With r2SCAN, we obtain for Y₂Se₃ (diyttrium triselenide) in C2/c a formation energy from the elements of -2.19 eV per atom. Calculations on RhPtNi2Ge2 in P4mm with r2SCAN yield a formation energy from the elements of -0.41 eV per atom. Calculations on Ba₂La₂Ag₂SeS₅ in Cm with WC (remark: doubtful: it includes the strain energy of another functional's geometry) yield a formation energy from the elements of -1.74 eV per atom. Calculations on Sr₂PdPtAg₂Ge₄ in C222 with AM05 (remark: doubtful: it includes the strain energy of another functional's geometry) yield a formation energy from the elements of -0.52 eV per atom. Calculations on GaAt₃ in C2/m with vdW-DF-cx (remark: doubtful: it includes the strain energy of another functional's geometry) yield a formation energy from the elements of -0.40 eV per atom. Calculations on Hg₇S₃SeTe₃ in R3m with r²SCAN+D4 (remark: doubtful: it includes the strain energy of another functional's geometry) yield a formation energy from the elements of -0.19 eV per atom. Calculations on Ga₄BP₄Sb in R3m with LDA yield a formation energy from the elements of -0.11 eV per atom. Calculations on MgYAgCu in F4̄3m with PET-OMat-S (machine-learned potential) yield a formation energy from the elements of -0.24 eV per atom. With HSE06, we obtain for Zr₂GaC MAX phase (remark: doubtful: it includes the strain energy of another functional's geometry) a formation energy from the elements of -0.88 eV per atom. With HSE06, we obtain for Cr₂WRh₉ in P3̄m1 (remark: doubtful) a formation energy from the elements of -0.23 eV per atom. Calculations on Na7NbO6 in R3 with MACE-MPA-0 (machine-learned potential) yield a formation energy from the elements of -1.80 eV per atom. Calculations on MgTiIrZn in F4̄3m with PBEsol yield a formation energy from the elements of -0.43 eV per atom.